compound; space group; case; method; remark; result
hafnium oxide (HfO2); Pca2_1; substitutional Ta on the Hf site, q = -2, S = 1/2, approximately C1 symmetry; r²SCAN on HSE06 geometries; "this charge is never the stable one; the electron may be partly the host's own"; "net spin on all the Hf atoms 0.14 electrons; net spin on all the O atoms 0.26 electrons; net spin on all the Ta atoms 0.60 electrons"
hydroxylated α-cristobalite SiO2(101) (single silanols, 4.9 OH/nm²); -; "Cu atom (in CHCuO2; bonded to 2 O and C, and to 2 O of the surface) of the adsorbed product of the step O-Cu(hfac)* + HCOOH → O-Cu(O2CH)* + Hhfac (earlier: Cu(hfac)2 binds at O-H and loses hfac as Hhfac), adsorbate coverage of 0.61 per nm²"; r²SCAN on r²SCAN+rVV10 geometries; "the product may have lower forms; less sure, as electrons probably drifted into a level that the hole pulls down"; "Bader charge of Cu (with the core hole, counting its charge) 1.44 e; local spin moment of Cu (with the core hole) 0.04 μB; adsorbate's gain of Bader electrons with the core hole (which overstates the charge transfer) 0.42"